DFT results

With MS1, we obtain for AlAsRb [C2/m] a mean electron effective mass of 0.40 m_e. With v2-sregTM, we obtain for Al₂MgS₂Se₂ [C2] ((1,1) superlattice) a mean electron effective mass of 0.44 m_e. Calculations on Mg₂Pb₂Se₃Sn₂Te₃ [Pc] ((2,2) superlattice) with GGA-PBEsol (remark: doubtful: the gap is so narrow that the bands may be inverted) yield a mean electron effective mass of 0.25 m_e. With r²SCAN, we obtain for BaKSb [P6₃/mmc] a mean electron effective mass of 0.32 m_e. With MS0, we obtain for AsInK [C2/m] (remark: doubtful) a mean electron effective mass of 0.19 m_e. Calculations on Cd₃Mg₃SSeTe₄ [Cm] ((1,1) superlattice) with HLE16 yield a mean electron effective mass of 0.23 m_e. Calculations on AuO₂Y [P6₃/mmc] with GGA-PBEsol yield a mean electron effective mass of 0.43 m_e. Calculations on Au₂GaHf₂In [R3m] ((1,1) superlattice) with LDA yield a mean electron effective mass of 0.34 m_e. With rev-vdW-DF2, we obtain for Pb2Sn2TeSSe2 [Cm] (1 + 1 superlattice) a mean electron effective mass of 0.20 m_e. With rSCAN, we obtain for SrCaO2 [R-3m] (1 + 1 superlattice) a mean electron effective mass of 0.54 m_e. Calculations on Cl₂Cu₂IRb [P2₁/m] with r²SCAN yield a mean electron effective mass of 0.41 m_e. With SCAN, we obtain for K2Au4AsP [I-4] (1 + 1 superlattice) a mean electron effective mass of 0.30 m_e. With mBJ, we obtain for AgCdRbSe₂ [I4̄m2] a mean electron effective mass of 0.28 m_e.